{"compound": "freestanding (001)-oriented ZrO2 thin film 6 cation layers thick, cut from the ferroelectric orthorhombic Pca2_1 phase", "system": "polar c axis, 1 × 2 in-plane cell, 2 OH⁻/H⁺ pairs (OH⁻ added to the positive face, H⁺ to the negative face), La_Zr and F_O co-doping at 1 and 1 per 53 Å² cell, dopants at the negative face in its outermost cation layer", "method": "r²SCAN on r²SCAN+rVV10 geometries", "remark": "the same calculation in r2SCAN+rVV10 missed its lab check; includes a rearrangement of a face with the dopants in the middle", "segregation energy from the film's middle (negative if favorable) [eV per La]": -1.594}
{"compound": "substrate-free film of 7 cation layers cut parallel to (0001) from a wurtzite-type AlN crystal (P63mc)", "system": "p(2×2), +P face capped with 3 OH⁻ and −P face with 3 H⁺, 1 La on Al sites per 33 Å², dopants in the top cation layer of the +P face", "method": "one-shot HSE06 on r²SCAN+rVV10 orbitals and geometries", "remark": "the same calculation in r2SCAN+rVV10 missed its lab check; includes a lasting rearrangement of the host", "segregation energy from the film's middle (negative if favorable) [eV per La]": -5.636}
{"compound": "freestanding (111)-oriented Hf0.5Zr0.5O2 thin film 6 cation layers thick, cut from the ferroelectric orthorhombic Pca2_1 phase", "system": "polar axis c, Hf and Zr in alternate planes, with 1 × (OH⁻ added on the positive face and H⁺ added on the negative face), doped with 2 La for Hf and 1 O vacancy per 45 Å² cell, dopants in the outermost cation layer at the polarization's positive face", "method": "LDA on r²SCAN+rVV10 geometries", "remark": "the same calculation in r2SCAN+rVV10 missed its lab check; the doped film is only metastable with the dopants in the middle", "segregation energy from the film's middle (negative if favorable) [eV per La]": -1.351}